Computed values

* In3Ga2Al3As8 in Cm, S substituting for As (site 4 of 8), 1 in 24: PBEsol (remark: doubtful) substitution energy E_sub 0.04 eV
* BiSbTe3 in P21/m, sheet, 2 layers: rev-vdW-DF2 cleavage energy 0.31 J/m2